a free-standing (001) film of 4 cation layers cut from polar orthorhombic (Pca21) ZrO2 (polar axis c, with 2 × (O replaced by 2 F) on each face per 27 Å² cell, faces named by its polarization as cut) was studied in one-shot HSE06 on r2SCAN+rVV10 orbitals and geometries (remark: not checked against measurements; the film left that phase as it relaxed, and what it became depends on the search; the k-mesh can miss a band edge), where its ionization energy at the positive polar face equals 8.68 eV, its ionization energy (IE) at the face with negative polarization charge equals 8.67 eV, its electron affinity of the positive polar surface equals 2.90 eV, its E_vac − E_CBM at the negative polar face equals 2.90 eV and its theoretical E_gap (counting any surface states) equals 5.77 eV.